First-principles data

At the optB86b-vdW level, In5SnBiSb2Te (P1) (remark: doubtful: it includes the strain energy of another functional's geometry) shows a ΔE_mix vs. P1 In5SnSb3Te and P1 In5SnBi3Te of 0.794 meV/atom.